Calculated properties

With ωB97M-V//r2SCAN+rVV10, we obtain for AlMe2Cl adsorbed on bare Si(111), with adatoms and rest atoms (2×2) (coverage 0.65 per nm², reacted: split into AlCH3Cl (on Si) and CH3 (on Si), 1 Al-C bond opened) (remark: the same calculation in r2SCAN+rVV10 missed its lab check; counts from the monomer, though the vapour can be largely dimers; other products may be lower) a reactive adsorption energy from the gas (negative if exothermic) of -2.90 eV.
With ωB97X-D3(BJ), we obtain for gaseous TMCTS⁺ (doublet, cation of: 2,4,6,8-tetramethylcyclotetrasiloxane) a zero-point energy of 5.554 eV.
With HSE06 ΔSCF on r2SCAN geometries, we obtain for a Ga atom (with a share of the trapped electrons; neighbours O at 1.84, 1.88 and 1.96 Å; nearest metal Zn at 2.66 Å; 1.52 Å from the defect) at an O vacancy (charge 0; the missing O was bonded to 1 In, 1 Ga and 2 Zn; nearest metals Ga at 1.5 Å, Zn at 1.7 Å, In at 2.3 Å, Zn at 2.6 Å and Zn at 3.3 Å) in amorphous InGaZnO4 (a-InGaZnO4) (remark: not checked against measurements; a learned potential made the glass) a core-level Ga 2p binding-energy shift (relative to its element's mean in the defect-free film) of -0.77 eV.
With ωB97M-V//ωB97X-D3(BJ), we obtain for the polar dissociation of an isolated V(OH)2 molecule to V(OH)⁺ and OH⁻ by electron impact (remark: not checked against measurements) a thermochemical threshold energy at 0 K of 10.16 eV.
Calculations on HF attack on Si(OH)3-CH2CH2SiH3 (a cluster representing SiC or SiCO) in water leading to Si–C cleavage (3 extra explicit H2O, [etchant] = 1 M, associative pathway) with PBE0-D3(BJ)/SMD//B3LYP-D4 (remark: this method missed its lab check) yield a Gibbs energy barrier at 25 °C (largest rise from the reactants or any minimum reached first) of 162.9 kJ/mol and a log10 of the Eyring rate per bond in s⁻¹ (25 °C, 1 mol/L of etchant) of -15.8.
Calculations on oxygen vacancy (V_O) in amorphous indium gallium zinc oxide with In:Ga:Zn = 3:1:1 (electron chemical potential at the CBM, ½O2 as the reservoir) with DFT-HSE06 (remark: a learned potential made the glass; not checked against measurements) yield a standard deviation over samples of the lowest formation energy plus long-range migration barrier (charge +2) of 0.27 eV.
Calculations on Hf0.5Zr0.5O2 (polar orthorhombic, No. 29) doped with Ga and V on 9.38% and 9.38% of the cation sites respectively (stress-free, one Hf13Zr13Ga3V3O64 SQS, monodomain, 1 = long axis, 3 = polarization direction with fluorite as the nonpolar reference) with DFT-PBEsol (remark: not checked against measurements) yield a piezoelectric constant e33 of -1.28 C/m², a piezoelectric constant e31 of -2.82 C/m², a piezoelectric constant e32 of -1.82 C/m², a piezoelectric constant e15 of -0.59 C/m² and a piezoelectric constant e24 of 0.67 C/m².
Calculations on the splitting of surface-bound PF into adsorbed fluorine and phosphorus atoms on Al-terminated RuAl(100) with harmonic transition-state theory on rev-vdW-DF2 (remark: this method missed its lab check on barriers; no saddle, as the path falls straight to the products) yield a log10 of the forward rate constant in s⁻¹ (200 °C) of 10.6, a log10 of the forward rate constant in s⁻¹ (300 °C) of 10.9, a log10 of the forward rate constant in s⁻¹ (400 °C) of 11.1 and a log10 of the backward rate constant in s⁻¹ (300 °C, per site at unit coverages) of -8.4.